Ag$_3$NiMg$_4$Sb$_4$ in P$\bar{4}$3m, #215 was studied in DFT (LDA) (remark: doubtful), where its formation energy referenced to the F$\bar{4}$3m phases of MgNiSb and MgAgSb equals -4.454 meV per atom.
AgNiMg$_2$Sb$_2$ in P$\bar{4}$m2, #115 was studied in PET-OMAD-S (machine-learned potential) (remark: doubtful: the cell and its end members may not have kept one structure), where its formation energy referenced to the F$\bar{4}$3m phases of MgNiSb and MgAgSb equals 0.232 meV per atom.